Task: estimate the DFT-r2SCAN result for the (11-20) surface of trigonal Al3Cu2 (P-3m1) (Al3Cu2 termination above Al3Cu2).
Answer: vacuum work function 4.56 eV

Q: What does r²SCAN with HSE06 band edges give for Hf_i in orthorhombic ZrHfO4 (Cmmm) (growth conditions giving the lowest defect formation energy) (remark: further charges may be stable)?
A: The ΔH_f (E_F = E_VBM + E_g/2) is -1.98 eV.

Q: What does DFT-HSE06 give for vanadium on the Al site in monoclinic Al7BN8 (Cm) (4b (0.34, 0.24, 0.17))?
A: The (2−/−) level relative to the valence band maximum is 4.78 eV and the (2−/−) level's depth below the conduction band minimum is 0.28 eV.

Q: What does DFT-r2SCAN give for the (100) surface of cubic perovskite YbCsF3 (half a layer of CsF termination above YbF2)?
A: The vacuum work function is 1.84 eV.

Task: estimate the r²SCAN on a learned potential's paths result for Sr migration by the vacancy mechanism in SrAu3Ge (P4/nmm) (path: the easiest that leads in all three directions).
Answer: migration barrier E_m for 3D percolation 1.94 eV

Task: estimate the DFT-HSE06 result for the (001) surface of Sn2Nb2O7 (C2/m) (ending in half a plane of Sn over O, from the bulk band edges).
Answer: electron affinity χ 2.57 eV

Q: What does DFT-HSE06 give for Va_Te in monoclinic P2Te2O9 (Cc) (Wyck. 4a, frac. coords. 0.03 0.47 0.06) (remark: further charges may be stable)?
A: The acceptor ionization energy (−/0) is 1.55 eV, the (−/0) level's depth below the conduction band minimum is 3.52 eV, the (2−/−) level relative to the valence band maximum is 1.62 eV, the (2−/−) level's depth below the conduction band minimum is 3.45 eV, the (4−/2−) level relative to the valence band maximum is 2.60 eV and the (4−/2−) level's depth below the conduction band minimum is 2.47 eV.

Q: What does r²SCAN+rVV10 with HSE06 band edges give for H_i in hexagonal CdTe (P6422)?
A: The (0/+) level relative to the valence band maximum is 0.92 eV and the donor ionization energy (0/+) is 0.00 eV.

Q: What does DFT-HSE06 give for the (010) surface of Mn2SnS4 (Cmmm) (ending in Mn2S2 over SnS2, from the bulk band edges)?
A: The electron affinity χ is 4.62 eV.

Q: What does DFT-r2SCAN give for the (010) surface of orthorhombic VMg2BiO6 (Cmcm) (half a layer of O termination above BiMg2, from the bulk band edges)?
A: The electron affinity χ is 1.49 eV.

Q: What does DFT-r2SCAN give for orthorhombic Ni4Sr3Li3N4 (Immm)?
A: The formation energy from the elements is -0.57 eV per atom.

Task: estimate the DFT-r2SCAN result for the (010) surface of orthorhombic Pt2Fe (Cmcm) (Pt termination above Pt).
Answer: vacuum work function 5.33 eV

Q: What does DD-RSH-CAM give for Cd_Ag in thenardite-type Ag2SO4 (remark: further charges may be stable)?
A: The (−/+) level relative to the valence band maximum is 4.50 eV and the (−/+) level's depth below the conduction band minimum is 0.55 eV.

Q: What does DFT-r2SCAN give for the (10-2) surface of SrSnSiO5 (C2/c) (ending in 2 O over SrSnSiO, from the bulk band edges)?
A: The ionisation energy is 6.89 eV.

Task: estimate the DFT-r2SCAN result for the (001) surface of orthorhombic AlAuY (Pnma) (Al termination above Au).
Answer: vacuum work function 4.28 eV

Q: What does r²SCAN with HSE06 band edges give for La on Ba's site in Ba2InNbO6 (Fm-3m) (remark: further charges may be stable)?
A: The zero-phonon line for hole capture in charge state 0 is 4.30 eV, the relaxation energy E_rel (hole capture, initial charge 0) is 0.85 eV, the average vibrational quantum for hole capture by a center of charge 0 is 77 meV, the Huang–Rhys factor S (lower bound, hole capture, q = 0) is 11.0, the classical activation barrier to radiationless hole capture at a centre of charge 0 is 3.47 eV and the vertical emission energy for radiative hole capture by the 0 state is 3.44 eV.

Task: estimate the r²SCAN with HSE06 band edges result for Zr_Nd in rhombohedral NdBa2SbO6 (R-3) (remark: further charges may be stable).
Answer: non-4f unpaired-electron count for net charge +1 0.00 and non-4f unpaired-electron count for net charge 0 1

Q: What does DFT-r2SCAN give for the (311) surface of monoclinic Zn2Mg3La (C2/m) (Zn termination above Zn and La2Mg6)?
A: The Zn surface-atom displacement along the outward normal, referenced to the slab center is -0.33 Å.

Task: estimate the DFT-r2SCAN result for Sc_Ga-In_Ga in hexagonal GaN.
Answer: binding energy of the complex (> 0 is attractive) for In_Ga⁰ + Sc_Ga⁰ ⇌ (In_Ga-Sc_Ga)⁰ 0.01 eV

Task: estimate the r²SCAN with HSE06 band edges result for Si_P in orthorhombic BaP10 (Cmc21) (Wyckoff position 4a at (0, 0.41, 0.22), chemical potentials most favourable to the defect).
Answer: ΔH_f (E_F = E_VBM + E_g/2) 1.26 eV

Task: estimate the DFT-r2SCAN result for the (101) surface of orthorhombic AgPt2Ba2 (Immm) (half a layer of Ag termination above Ba).
Answer: Ag surface-atom displacement along the outward normal, referenced to the slab center -0.26 Å

Q: What does DFT-HSE06 give for the (001) surface of triclinic V3BiSr2O11 (P-1) (O termination above O and SrBiO, from the bulk band edges)?
A: The ionisation energy is 7.02 eV.

Q: What does r²SCAN with HSE06 band edges give for C_N in rhombohedral MgB9N (R-3m) (growth conditions giving the lowest defect formation energy)?
A: The ΔH_f (E_F = E_VBM + E_g/2) is 0.25 eV.

Task: estimate the DFT-r2SCAN result for the (100) surface of cubic LiSbF4 (P213) (F termination above F, Sb and Li, from the bulk band edges).
Answer: ionisation energy 7.51 eV